First-principles data

Cu₃SiS₄ (Pmn2₁) by DFT-r2SCAN → plasma frequency 2.15 eV, rms Fermi velocity 2.20 ×10⁵ m/s, resistivity times mean free path 24.8 ×10⁻¹⁶ Ω m², lowest plasma frequency 1.86 eV, highest plasma frequency 2.38 eV, resistivity times mean free path along best axis 21.1 ×10⁻¹⁶ Ω m²
Nb2RhSi2 (C2/m) by DFT-r2SCAN → plasma frequency 2.52 eV, rms Fermi velocity 3.37 ×10⁵ m/s, resistivity times mean free path 27.9 ×10⁻¹⁶ Ω m², lowest plasma frequency 2.32 eV, highest plasma frequency 2.74 eV, resistivity times mean free path along best axis 24.1 ×10⁻¹⁶ Ω m²
Sr₂RhPtN (P4/mmm) by DFT-r2SCAN → plasma frequency 2.40 eV, rms Fermi velocity 5.26 ×10⁵ m/s, resistivity times mean free path 48.4 ×10⁻¹⁶ Ω m², lowest plasma frequency 1.54 eV, highest plasma frequency 3.54 eV, resistivity times mean free path along best axis 23.4 ×10⁻¹⁶ Ω m²
La₂PdAg (Amm2) by DFT-r2SCAN → plasma frequency 3.99 eV, rms Fermi velocity 4.13 ×10⁵ m/s, resistivity times mean free path 13.5 ×10⁻¹⁶ Ω m², lowest plasma frequency 3.67 eV, highest plasma frequency 4.34 eV, resistivity times mean free path along best axis 11.2 ×10⁻¹⁶ Ω m²
Ti₂MnCoPt₂Ga₂ (P4̄m2) by DFT-r2SCAN → plasma frequency 2.76 eV, rms Fermi velocity 2.53 ×10⁵ m/s, resistivity times mean free path 17.9 ×10⁻¹⁶ Ω m², lowest plasma frequency 2.73 eV, highest plasma frequency 2.78 eV, resistivity times mean free path along best axis 17.7 ×10⁻¹⁶ Ω m²
NbFeRuZn (I4̄m2) by DFT-r2SCAN → plasma frequency 2.58 eV, rms Fermi velocity 2.31 ×10⁵ m/s, resistivity times mean free path 19.3 ×10⁻¹⁶ Ω m², lowest plasma frequency 2.52 eV, highest plasma frequency 2.70 eV, resistivity times mean free path along best axis 17.7 ×10⁻¹⁶ Ω m²
LaEuPt₂ (Amm2) by DFT-r2SCAN → plasma frequency 3.84 eV, rms Fermi velocity 4.47 ×10⁵ m/s, resistivity times mean free path 16.4 ×10⁻¹⁶ Ω m², lowest plasma frequency 3.50 eV, highest plasma frequency 4.01 eV, resistivity times mean free path along best axis 14.7 ×10⁻¹⁶ Ω m²
BaIrSi (Cmce) by DFT-r2SCAN → plasma frequency 2.69 eV, rms Fermi velocity 4.54 ×10⁵ m/s, resistivity times mean free path 33.9 ×10⁻¹⁶ Ω m², lowest plasma frequency 0.99 eV, highest plasma frequency 3.44 eV, resistivity times mean free path along best axis 21.5 ×10⁻¹⁶ Ω m²
La₄SnSbSe₂ (P2/m) by r2SCAN+rVV10 → plasma frequency 3.07 eV, rms Fermi velocity 6.17 ×10⁵ m/s, resistivity times mean free path 32.2 ×10⁻¹⁶ Ω m², lowest plasma frequency 3.05 eV, highest plasma frequency 3.09 eV, resistivity times mean free path along best axis 31.7 ×10⁻¹⁶ Ω m²
MgRh₂Sb (Fm3̄m) by DFT-r2SCAN → plasma frequency 4.91 eV, rms Fermi velocity 5.41 ×10⁵ m/s, resistivity times mean free path 12.1 ×10⁻¹⁶ Ω m², spin polarisation of current 53 %
ZrTa₂Mo (Immm) by DFT-r2SCAN → plasma frequency 5.74 eV, rms Fermi velocity 4.92 ×10⁵ m/s, resistivity times mean free path 7.68 ×10⁻¹⁶ Ω m², lowest plasma frequency 4.99 eV, highest plasma frequency 6.78 eV, resistivity times mean free path along best axis 5.35 ×10⁻¹⁶ Ω m²
Sb₄As₃ (R3̄m) by r2SCAN+rVV10 → plasma frequency 2.07 eV, rms Fermi velocity 6.81 ×10⁵ m/s, resistivity times mean free path 83.7 ×10⁻¹⁶ Ω m², lowest plasma frequency 2.01 eV, highest plasma frequency 2.18 eV, resistivity times mean free path along best axis 75.2 ×10⁻¹⁶ Ω m²